DFT results

r²SCAN predicts that orthorhombic NiCu3 [No. 65] has a second-order elastic constant C44 of 110 GPa, a second-order elastic constant C55 of 40.1 GPa and a second-order elastic constant C66 of 109 GPa.

r2SCAN+rVV10 predicts that Ba2SnSb2 [Immm] has a second-order elastic constant C44 of 15.4 GPa, a second-order elastic constant C55 of 27.7 GPa and a second-order elastic constant C66 of 32.2 GPa.

r²SCAN predicts that tetragonal Mn5P4 [No. 87] has a second-order elastic constant C16 of 15.7 GPa.

r²SCAN gives Ba2Pd4GaSn [P-3m1] a second-order elastic constant C11 of 115 GPa, a second-order elastic constant C12 of 58.9 GPa, a second-order elastic constant C13 of 30.7 GPa, a second-order elastic constant C33 of 81.4 GPa, a second-order elastic constant C44 of 12.1 GPa and a second-order elastic constant C14 of 0.2 GPa.

r²SCAN gives monoclinic SnNb5Se8 [No. 12] a second-order elastic constant C44 of 21.1 GPa, a second-order elastic constant C55 of 45.9 GPa, a second-order elastic constant C66 of 25.2 GPa, a second-order elastic constant C15 of 2.9 GPa, a second-order elastic constant C25 of 1.9 GPa and a second-order elastic constant C35 of 12.7 GPa.

r²SCAN gives Sr5Ga6 [Cmmm] a second-order elastic constant C44 of 24.5 GPa, a second-order elastic constant C55 of 27.4 GPa and a second-order elastic constant C66 of 20.1 GPa.

r²SCAN gives monoclinic La3YN4 [No. 13] a second-order elastic constant C46 of -17.9 GPa.

r2SCAN+U gives triclinic Zn2FeV3O11 [No. 2] a second-order elastic constant C24 of -1.9 GPa, a second-order elastic constant C25 of -6.4 GPa, a second-order elastic constant C26 of -5.1 GPa, a second-order elastic constant C34 of -8.2 GPa, a second-order elastic constant C35 of 4.5 GPa and a second-order elastic constant C36 of 3.3 GPa.